First-principles data

We ran DFT-r2SCAN on Zr substituting for V in ZnV2O4 in I41/amd (1 in 8) and found that its electronic density of states near the Fermi level (within about 0.4 eV) is 0.271 states/eV per atom, its degree of spin polarisation around E$_F$ is 44.11 %, its total spin moment per cell is 2.999 μ_B and its maximum site-projected spin moment is 1.719 μ_B.
We ran DFT-PBEsol on Ta9Mo in C2/m and found that its electronic density of states near the Fermi level (within about 0.4 eV) is 1.194 states/eV per atom.
When CuAl$_2$O$_4$ (copper aluminate) in I4$_1$/amd is calculated with v2-sregTM, the electronic density of states near the Fermi level (within about 0.4 eV) is 0.439 states/eV per atom, the degree of spin polarisation around E$_F$ is -90.33 % and the maximum site-projected spin moment is 0.663 μ_B.
When a substitutional Sn impurity at the In site (6-fold site) in InAgNi$_2$ in P-3m1 (1 in 9) is calculated with DFT-r2SCAN, the electronic density of states near the Fermi level (within about 0.4 eV) is 0.756 states/eV per atom.
When a substitutional Pb impurity at the Tl site in Tl$_2$CuAgCl$_6$ in I4/mmm (1 in 8) is calculated with DFT-PBEsol, the electronic density of states near the Fermi level (within about 0.4 eV) is 0.258 states/eV per atom.
We ran DFT-PBEsol on Te substituting for Se (next to 3 Cu and 1 Ti) in TiCu6GeSe8 in I-4m2 (1 in 16) and found that its electronic density of states near the Fermi level (within about 0.4 eV) is 0.495 states/eV per atom.
When a substitutional Fe impurity at the Ga site in hexagonal GaMn$_3$ (1 in 6) is calculated with DFT-r2SCAN (remark: not the ground state), the electronic density of states near the Fermi level (within about 0.4 eV) is 0.662 states/eV per atom, the degree of spin polarisation around E$_F$ is -45.35 %, the total spin moment per cell is 68.74 μ_B and the maximum site-projected spin moment is 3.786 μ_B.
When a neutral Ga antisite on the Pt site (4-fold site) in Ga$_4$CuPt$_3$Ca$_2$ in P-4m2 (30-atom cell) is calculated with DFT-r2SCAN, the electronic density of states near the Fermi level (within about 0.4 eV) is 0.428 states/eV per atom.
When As incorporated on the S sublattice (As_{S}) (site 2 of 3) in WVS3Se in Imm2 (1 in 12) is calculated with r2SCAN+D3(BJ), the electronic density of states near the Fermi level (within about 0.4 eV) is 0.235 states/eV per atom, the degree of spin polarisation around E$_F$ is 15.69 %, the total spin moment per cell is 4.408 μ_B and the maximum site-projected spin moment is 1.102 μ_B.
When a neutral As vacancy in La$_8$As$_3$P$_3$N in R-3m (30-atom cell) is calculated with DFT-PBEsol (remark: doubtful: this method may have relaxed the cell to another structure than the given one), the electronic density of states near the Fermi level (within about 0.4 eV) is 0.680 states/eV per atom.
We ran DFT (LDA) on NiZr$_4$Si$_4$ in C2/m (remark: doubtful: the average over energy may be far from the value at the Fermi level itself, and can even change the other way) and found that its electronic density of states near the Fermi level (within about 0.4 eV) is 0.478 states/eV per atom.
When MnGdSi in P4/nmm is calculated with DFT-HSE06, the electronic density of states near the Fermi level (within about 0.4 eV) is 0.460 states/eV per atom, the degree of spin polarisation around E$_F$ is -18.75 % and the maximum site-projected spin moment is 7.332 μ_B.